Q: What does PBE0-1/3 give for ordered Cd2Ge0.5Si0.5O4 (space group P2/m) (+0.8% biaxial strain in the (010) plane)?
A: The calculated electronic band gap is 3.80 eV.

Q: What does vdW-DF give for Ga5PbSr5 (space group P-6m2)?
A: The calculated electronic band gap is 0.00 eV.